DFT results

At the PBEsol ΔSCF on r2SCAN+rVV10 geometries level, a surface Al atom (bonded to F and 3 N; 1.8 Å below the adsorbate-free surface's top heavy atom) beside reacted ZnEt2 (split into C2H5Zn (on F) and C2H5 (on Al)) on (0001) surface of AlN with three fluorine atoms for every four outermost aluminum atoms (coverage 1.00 per nm²) (remark: its lab check passed, but had no case like this; the slab has an unscreened polarization field; the slab's own field lowers the top's lines by roughly 0.55 eV against the substrate's; other products may be lower) shows an Al 2p3/2 core-level shift with respect to the substrate line of -0.05 eV.
At the r2SCAN ΔSCF on r2SCAN+rVV10 geometries level, an Al atom (in C2H6AlO; bonded to O and C, and to 2 O of the surface) of the adsorbed product of the step O-AlMe2* + H2O2 → O-AlMe(OMe)* + H2O (earlier: AlMe3 monomer binds at O-H and loses Me as CH4) on hydroxylated α-Al2O3(0001) surface with 15.3 bridging OH groups per nm² (coverage 0.73 per nm²) (remark: its lab check passed, but had no case like this; the product may have lower forms) shows an Al 2p3/2 core-level shift with respect to the substrate line of -0.02 eV, an initial-state term of ΔEB(Al 2p3/2) relative to the substrate line of -0.35 eV and an Al 2p3/2 final-state shift vs. the substrate line of 0.33 eV.